Simulation summary

- gaseous CF3COF, name: trifluoroacetyl fluoride: G0W0@ωB97X-D3(BJ)//ωB97X-D3(BJ) (remark: not checked against measurements) binding energy of occupied level 9 counted down from the HOMO, degenerate levels counted once 21.4 eV, binding energy of occupied level 10 counted down from the HOMO, degenerate levels counted once 23.0 eV, binding energy of occupied level 11 counted down from the HOMO, degenerate levels counted once 25.9 eV, binding energy of occupied level 12 counted down from the HOMO, degenerate levels counted once 34.8 eV, binding energy of occupied level 13 counted down from the HOMO, degenerate levels counted once 39.5 eV, binding energy of occupied level 14 counted down from the HOMO, degenerate levels counted once 40.2 eV
- GaN:Pb (P63mc, [Pb] = 1.2×10²¹ cm⁻³, 2.78% of Ga sites), periodic neutral impurities, r2SCAN lattice of the undoped host, spin-orbit coupling neglected: TASK on r2SCAN geometries (remark: not checked against measurements) CB velocity ratio (doped/undoped, corrected for zone folding, at the EF expected for 1 e⁻ per dopant) 0.94, retained spectral weight (unfolded conduction band, at the level for 1 electron/dopant) 81 %, relative Pb weight in conduction-band states at the one-electron-per-dopant filling level 3.0 %, projected weight of the undoped conduction band on the atom to be replaced, at the level one electron per dopant would reach 1.0 %
- V_Ga near the interface of pseudomorphic Al₀.₂₅Ga₀.₇₅N on GaN(0001), 4.2 Å into the Al0.25Ga0.75N from interface 1, the Ga face, (0001), of GaN against Al0.25Ga0.75N, at a site bonded to 4 N, Fermi level at the VBM of GaN, against α-Ga: HISS (remark: one site in one model; the defect moves or rebonds away from this site; not converged with the cell's size; a hybrid's energy for a metal is a doubtful reference; not checked against measurements) ΔHf (q = +4) 4.38 eV, ΔHf (q = +3) 4.90 eV
- near-interfacial O_i defect in the SiO₂-on-4H-SiC(11-20) structure, a-SiO₂, 1.7 Å from interface 1, bonding 1 O + 1 Si (charge 0) / 2 Si (charge -2): HISS (remark: one site in one model; shallow levels aren't counted; its rebonding leaves an atom further out short of a bond; its depth differs with its charge) favoured charge state with the Fermi energy at the 4H-SiC VBM 0.00 e, stable charge q for a Fermi energy at the 4H-SiC conduction-band edge -2 e
- 4H-SiC, Os substituting for Si (Os(Si)), 4H polytype, charge -1, spin 1/2, on the hexagonal site of Si, about Cs symmetry, nucleus: Si with 4 C at 1.85 to 1.90 Å, 3.09 Å from the atom with the most spin, mean of 2 alike: hybrid DFT (HSE06) (remark: the isotropic part lacks core polarization) isotropic ²⁹Si hyperfine parameter A_iso -19.4 MHz, A_dip(²⁹Si) (A∥ = A_iso + 2A_dip) -1.47 MHz
- CH₃OH adsorbed on the Ir(111) surface precovered with 2.9 × 10^14 PF₃/cm², simulation cell of 1.03 nm² in the surface plane: RPBE//rev-vdW-DF2 (remark: the same calculation in rev-vdW-DF2 missed its lab check on clean surfaces) adsorption energy, with more negative values meaning stronger binding -0.02 eV, adsorption energy difference from the bare surface (positive if weaker) 0.02 eV
- gaseous Co(MeCp)(chd), name: (1,3-cyclohexadiene)(methylcyclopentadienyl)cobalt: r2SCAN-D4//ωB97X-D3(BJ) (remark: not checked against measurements; the double hybrid and the other functionals disagree) first vertical ionization energy 6.58 eV, IE_ad 6.22 eV, adiabatic electron affinity -0.13 eV, vertical electron detachment energy of the anion 0.24 eV
- distorted cubic TaN(100) without adsorbates, Zn atom (bonded to 2 C, and to N and 2 Ta of the surface) of intact adsorbed ZnEt2, areal coverage of 0.65 per square nanometer: PBEsol ΔSCF on r2SCAN+rVV10 geometries (remark: not checked against measurements; the thin slab distorts; the surface is metastable, as it has a lower form; the slab is probably too thin, so it may be 0.4 eV off) work-function-corrected Zn 2p3/2 core-level shift relative to Zn bonded to 2 C in gaseous ZnEt2 (adsorbate-free surface Φ added) -2.55 eV
- cubic ordered In₀.₂₅Al₀.₇₅P [P-43m, cubic], Y substituting for Al (Y(Al)), chemically ordered alloy: hybrid DFT (HSE06) d_min(Y–P), q = 0 2.66 Å, Δr(Y) from the lattice site, q = 0 0.03 Å
- orthorhombic (Pca2_1) HfO₂(001) ferroelectric capacitor with Ti-terminated TiN(111) electrodes at zero bias, 8 cation planes thick, rock-salt TiN strained to fit the film, abrupt single-domain model, polarization counted from cubic fluorite, with 1/2 F added for each outermost cation at its top interface, polarized toward the top interface: RPBE on r2SCAN+rVV10 geometries (remark: the same calculation in HSE06 missed its lab check) n-type SBH (polarization away from the interface) 0.99 eV, EC − EF at the interface that the polarisation points towards 0.74 eV, hole injection barrier at the electrode from which the polarization points away 3.56 eV, hole barrier Φh at the interface with positive bound polarization charge 3.81 eV
- Pmc21 MgZnO₂ doped with 2.6×10^21 cm^-3 Ge on Zn sites (12.5% substitution), ordered alloy, periodic array of neutral dopants, at the undoped r2SCAN lattice, second-lowest competing form, site symmetry 1: DFT (r2SCAN) (remark: not checked against measurements) energy relative to the preferred form with site symmetry m 0.29 eV, average bond length around Ge 2.182 Å, min. NN distance of Ge 1.930 Å, maximum Ge–ligand bond length 2.925 Å, Ge off-centering distance 0.10 Å
- W [Pm-3n], Rh migration by the interstitial mechanism: DFT (r2SCAN) (remark: not checked against measurements; activation energies built on it missed their lab check) barrier to long-range 3D migration 0.44 eV
- pristine anatase TiO₂(101), Si atom (bonded to 3 H and N; one of 3 alike) of intact adsorbed trisilylamine, areal coverage of 0.86 per square nanometer: PBEsol ΔSCF on r2SCAN+rVV10 geometries (remark: not checked against measurements; at best metastable, as a reacted form is lower) Si 2p3/2 binding energy shift relative to Si bonded to 3 H and N in gas-phase SiH₃(NSi₂H₆) -0.39 eV
- interstitial In in amorphous Al₂O₃, q = +1, mean over supercells: DD-PBE0 on r2SCAN geometries (remark: not checked against measurements; a learned potential made the glass; a lower path may be missing) diffusion barrier for 10 Å of travel starting at the global-minimum site 3.70 eV
- a-HfO₂ (6.7 F/nm²), surface F atom (bonded to Hf; accepting an H bond from O; 1.6 Å below the adsorbate-free surface's top heavy atom) beside intact adsorbed H2O, areal coverage of 0.84 per square nanometer: r2SCAN+rVV10 (remark: one small patch, and a learned potential made the glass; the surface is metastable, as it has a lower form; a bond of the surface opens) bond length d(F-Hf) 1.99 Å, H···A distance as acceptor A in O–H···A 1.61 Å
- oxidation of the Si-C bond in the SiC-or-SiCO model cluster Si(OH)₂F-CH₂SiH₃ by H₂O₂ in the presence of F⁻ in water, 3 additional explicit water molecules, 1 M preassociated etchant, stepwise oxidation: ωB97M-V/C-PCM//B3LYP-D4 (remark: this method missed its lab check; the change with temperature is unreliable; probably too high, as this functional overestimates saddles with a long O-O bond) decadic logarithm of the Eyring–Polanyi rate per bond in s⁻¹ at 80 °C with the pre-formed etchant complex at 1 mol dm⁻³ -9.6